| compound | space group | theory | formation energy [eV per atom] | measured |
|---|---|---|---|---|
| Ta5N6 | P63/mcm | r²SCAN+rVV10 on rescaled r²SCAN geometries | -1.35 | - |
| TiSi (titanium monosilicide) | Pnma | optB86b-vdW on r²SCAN geometries | -0.77 | TiSi (orthorhombic, Pnma): formation enthalpy = -39.2 kcal/mol |